Ta2WZrC4 in Cmmm by HSE06 -> calculated bandgap 0.00 eV
calcium pyrotantalate in C2/m by DD-r2SCANH -> calculated bandgap 7.96 eV
LaZnPO in R-3m, -4.5% uniaxial strain along [11-20], other dimensions held by PBEsol -> calculated bandgap 1.00 eV [experimental value: unstrained LaZnPO (phase not stated): optical gap 1.7 eV (direct allowed; weak absorption tail below 3 eV, assigned with bulk data and calculations, optical absorption)]
ScGeTe3 in P-31m by HSE06+D3(BJ) -> calculated bandgap 0.77 eV
CdIn2SiAs4 in I-42m by LDA -> calculated bandgap 0.00 eV
LaZrCo2Pb2 in P-3m1 by PBEsol -> calculated bandgap 0.00 eV
AgSiAs in R3m by GW (G0W0@HSE06) -> calculated bandgap 1.38 eV
thortveitite-type scandium digermanate, (100) plane strained biaxially by +1.5% by optB88-vdW -> calculated bandgap 4.01 eV
CaF2-type cobalt disilicide, sheared by +6.75% between the [110] and [001] axes by HSE03 -> calculated bandgap 0.00 eV
A15 Nb3In, at a pressure of 6 GPa by optB88-vdW -> calculated bandgap 0.00 eV [experimental value: Nb3In (Pm-3n) at ambient pressure: band gap 0 eV (a metal, no gap)]
Sc2Sb in P4/nmm by r²SCAN -> calculated bandgap 0.00 eV
Sr4AsSe2I in P2/m by HSE06 -> calculated bandgap 1.29 eV
Ti3HfC2N2 in Cmmm, keeping the Ti3NbC2N2 lattice by PBEsol -> calculated bandgap 0.00 eV
Al4NAs2Sb in I-4 by r2SCAN+rVV10 -> calculated bandgap 0.38 eV
Ba2AlTaO6 in Fm-3m, at 5 GPa by DD-PBE0 -> calculated bandgap 5.54 eV
MgZn6Se6Te in R3m by HISS -> calculated bandgap 1.67 eV
Sr2ThLi2Te5 in C2/m by PBEsol -> calculated bandgap 0.65 eV
RbKAuAs in P2_1/m, ε_biax = -2.25% in the (010) plane, all other strains zero by r²SCAN -> calculated bandgap 1.19 eV
LiHfIrSn in F-43m by PBEsol -> calculated bandgap 1.77 eV
InGa3PSb2As in Pmm2, uniaxial ε_[001] = -3%, ε_⊥ = 0 by HSE06 -> calculated bandgap 0.64 eV
CoPdB2 in Amm2 by HSE06 -> calculated bandgap 0.00 eV
WCo2Ga in P4/mmm by HSE06 -> calculated bandgap 0.00 eV
ZrVGe in P4/nmm by HSE12s -> calculated bandgap 0.00 eV
thortveitite (Sc2Si2O7) in C2/m, -1.5% biaxial strain in the (100) plane by LDA -> calculated bandgap 4.46 eV
Rb3BrI2 in P-3m1, keeping the K3BrI2 lattice by r²SCAN -> calculated bandgap 4.68 eV
LiRhS2 in R-3m by TPSSh -> calculated bandgap 1.72 eV
MgPt2Ni in Cmmm by mBEEF -> calculated bandgap 0.00 eV
WVC2 in R-3m by HISS+SOC -> calculated bandgap 0.00 eV
Mg2Sc2Cu in I4/mmm, -1.5% uniaxial strain along [100], other dimensions held by r2SCAN+rVV10 -> calculated bandgap 0.00 eV
HfSiCSn in P3m1 by HISS -> calculated bandgap 0.00 eV
LaNi4Si in Cmmm by PBEsol -> calculated bandgap 0.00 eV
Sc3C2 in R-3c by LDA -> calculated bandgap 0.00 eV